## Ge7Si5 in P3m1, gallium-for-silicon substitution (Ga_{Si}) (site 4 of 5), 1/15 substitution
r²SCAN results
lattice constant a: 3.920 Å
lattice constant c: 19.49 Å
mean distance from the doped site to its 4 nearest neighbours: 2.423 Å
change in volume per atom: 0.322 %